| Compound | Symmetry | Case | Functional | Density of states within about 0.4 eV of the Fermi level [states/eV per atom] | Energy relative to the unstrained cell [meV/atom] | Mean in-plane stress, positive in tension [GPa] |
|---|---|---|---|---|---|---|
| Ti6O | P-31c | -1% biaxial strain in the (0001) plane | r²SCAN | 0.730 | 3.129 | -3.119 |